Computed values

With a dielectric-dependent hybrid + SOC, we obtain for a BaHf$_{x}$Ti$_{1-x}$O$_{3}$ (x = 0.25)/bismuth scandate heterostructure on a (001) GdScO$_{3}$ substrate (remark: this method failed a lab check: barrier for electrons) a conduction band step from BaHf$_{0.25}$Ti$_{0.75}$O$_{3}$ to BiScO$_{3}$ of 1.040 eV.
With r²SCAN with hybrid band edges, we obtain for amorphous Y0.8Si0.2O1.37N0.15 on GaN (remark: a learned potential made the glass; this method failed a lab check: barrier for electrons) a conduction band step from GaN to Y$_{0.8}$Si$_{0.2}$O$_{1.37}$N$_{0.15}$ of 1.944 eV.
Calculations on niobium(110) covered by magnesium aluminate (110) with r²SCAN+rVV10 (remark: an idealized interface; this method failed its lab check) yield a static (relaxed-ion) inverse interfacial capacitance of -2.6 m²/F and a ΔEOT (relaxed ions) of -0.9 angstrom.
Calculations on InGaSb$_{2}$(001) [zincblende (100)] covered by mercuric iodide (001) with r²SCAN+rVV10 yield a work of separation (WoS) of 0.35 J/m^2, a shortest interatomic distance across the interface of 3.26 angstrom and an interfacial dipole shift of 0.22 eV.